Computed values

When PbLa2Te (P4/mmm) is calculated with the RPA on the volume (on r2SCAN's orbitals), the volume by the RPA is 34.33 Å³ per atom.